compound, case, method, remark, perpendicular kinetic energy E⊥ of AlF(OH) at 7.7 fs [eV], perpendicular kinetic energy E⊥ of AlF(OH) at 15.67 fs [eV], perpendicular kinetic energy E⊥ of AlF(OH) at 24.06 fs [eV], perpendicular kinetic energy E⊥ of AlF(OH) at 32.89 fs [eV], perpendicular kinetic energy E⊥ of AlF(OH) at 43.39 fs [eV], perpendicular kinetic energy E⊥ of AlF(OH) at 55.39 fs [eV]
reconstructed OH-terminated amorphous Al₂O₃ after addition of HF at 0.9 per nm², "recoil ejection of AlF(OH) from the surface, kick along the outward normal to the group AlF(OH) as a whole, which has 2 Al-O bonds to the surface and whose Al lies 2.05 Å below the highest atom, 1.11 nm² cell at 0 K, one trajectory after a recoil of 16.22 eV", r²SCAN molecular dynamics, a learned potential made the glass, 14.83, 12.51, 10.33, 8.49, 6.71, 5.03